{"formula": "LaVN3", "sg": "P1", "xc": "DFT (r2SCAN)", "C45 [GPa]": -4.7, "C46 [GPa]": 1.2, "C56 [GPa]": -1.5}
{"formula": "Zr2Ni2P3", "sg": "C2/m", "xc": "DFT (r2SCAN)", "bulk resistivity times mean free path along the axis where the product is largest [×10⁻¹⁶ Ω m²]": 29.5}
{"formula": "C22H16CuN10O6", "sg": "P-1", "xc": "r2SCAN+rVV10 shifted to the HSE06 gap", "E_onset (direct absorption, α = 1/μm) [eV]": 4.05, "calculated energy difference ΔE (absorption onset minus band gap) [eV]": 0.98, "E_onset (direct absorption, α = 10/μm) [eV]": 4.19, "absorption coefficient at 589 nm from direct transitions [per μm]": 0.00, "ideal solar cell efficiency for a 0.5 μm thick absorber with direct absorption only [%]": 0.3}
{"formula": "Fr2MoF6", "sg": "I4/mmm", "xc": "r2SCAN+U", "valence-band separation Ev1 − Ev2 within the VBM spin channel [eV]": 0.00, "E_VBM − E_VBM(opposite spin) [eV]": 2.81}
{"formula": "IrPdPt6", "sg": "P4/mmm", "xc": "DFT (r2SCAN)", "density of states at the Fermi level [per eV per atom]": 1.42}
{"formula": "Ca3Au4Sn4", "sg": "Immm", "xc": "DFT (r2SCAN)", "mean atomic volume [Å³ per atom]": 24.0}
{"formula": "AuSn4Sb", "sg": "Cmcm", "case": "121Sb nuclear gamma resonance (NGR) spectrum", "xc": "DFT (r2SCAN)", "antimony isomer shift referenced to InSb [mm/s]": -2.53, "eQV_zz(Sb) [mm/s]": 3.33, "Vzz at the Sb nucleus [×10²¹ V/m²]": -7.59, "η of the EFG at Sb": 0.40}
{"formula": "NaMo2(PO4)3", "sg": "C2", "xc": "r2SCAN+U", "E_f [eV/atom]": -2.38}
{"formula": "HfZrPt2Sn2", "sg": "Pm", "xc": "hybrid DFT (HSE06)", "calculated smallest direct band-gap energy Eg,dir [eV]": 1.25, "calculated electronic band gap Eg with SOC included [eV]": 1.14, "calculated minimum direct band gap with spin-orbit coupling [eV]": 1.15}
{"formula": "BaRhGe3", "sg": "I4mm", "xc": "DFT (r2SCAN)", "C11 [GPa]": 139, "C12 [GPa]": 56.8, "C13 [GPa]": 57.3, "C33 [GPa]": 147, "C44 [GPa]": 41.8, "C66 [GPa]": 44.7}
{"formula": "Ag5Al4", "sg": "P-1", "xc": "DFT (r2SCAN)", "closest Ag–Al contact distance [Å]": 2.72}
{"formula": "Y5BiTe4", "sg": "I4/mmm", "xc": "r2SCAN+rVV10", "bulk resistivity times mean free path along the axis where the product is largest [×10⁻¹⁶ Ω m²]": 18.8}
{"formula": "NiRhCuAl", "sg": "F-43m", "xc": "DFT (r2SCAN)", "3p-projected electron count per Al site in the occupied bands": 2.3, "band center ε_3p − EF of occupied Al states [eV]": -3.83}
{"formula": "ZnGa5Al6", "sg": "C2/m", "xc": "DFT (r2SCAN)", "interband contribution to ε2 at 0.5 eV": 141, "interband contribution to ε2 at 0.75 eV": 70, "interband contribution to ε2 at 1 eV": 61, "interband contribution to ε2 at 1.25 eV": 57, "interband contribution to ε2 at 1.5 eV": 50, "interband contribution to ε2 at 2 eV": 18}
{"formula": "CeAuPb", "sg": "P6_3/mmc", "xc": "DFT (r2SCAN)", "mean atomic volume [Å³ per atom]": 26.7}
{"formula": "ordered Hf0.25Zr0.75N", "sg": "R-3m", "xc": "DFT (r2SCAN)", "modulus of rigidity (G) [GPa]": 160, "Young's modulus (Y) [GPa]": 401, "Poisson's coefficient ν": 0.25, "calculated density [g/cm³]": 8.83, "bulk modulus of elasticity [GPa]": 267, "universal anisotropy index (5G_V/GR + KV/KR − 6)": 0.42}